Formula; Space group; System; Functional; Ionization potential [eV]
ScSiSe3; #148; nanosheet, 4 layers; rMS-RPBEl; 6.13
Hg4CdSTe4 (100) surface; #44; 4.5 Å film; hybrid DFT (HSE06); 5.65
NiCo2Rb2S4 (110) surface; #69; 9.8 Å film; DFT (r2SCAN); 3.61
MnMg2Cl6; -; nanosheet; vdW-DF-cx; 6.52